At the r2SCAN ΔSCF on r2SCAN+rVV10 geometries level, a surface Ge atom (bonded to H, Si and Ge, and to C of the adsorbate; 0.1 Å above the adsorbate-free surface's top heavy atom) beside intact adsorbed CH2 on Si0.5Ge0.5(100)-(2×1), with one H on each dimer atom (coverage 0.82 per nm²) (remark: one random arrangement of the alloy; partly dissociated, with a bond stretched by over 18%; a 3p hole stands in for the 3d one; at best metastable, as a reacted form is lower; a bond of the surface opens) shows a ΔBE_initial(Ge 3d5/2) vs. substrate peak of 0.09 eV and a Ge 3d5/2 core-level shift from the substrate line (final-state part only) of 0.36 eV.